Calculated properties

loss of one H atom from adsorbed H$_{2}$O to the Mo(110) surface, leaving OH* and H*, at a chlorine precoverage of 8.9 atoms per nm², slab cell with a surface area of 1.12 nm²
functional: harmonic transition-state theory on r²SCAN+rVV10//rev-vdW-DF2
remark: the same calculation in rev-vdW-DF2 missed its lab check on clean surfaces' barriers; the barrier may be too high, as the path starts above the reactants' lowest state; the layer rearranges into a higher form than its reference, and a lower one may exist
log10 k$_{fwd}$ (s⁻¹) at 200 °C: 1.7
log10 k$_{fwd}$ (s⁻¹) at 300 °C: 3.1
log10 k$_{fwd}$ (s⁻¹) at 400 °C: 4.1
log10 of the probability of reaction per impinging gas molecule at 300 °C, provided the layer does not block it: -8.6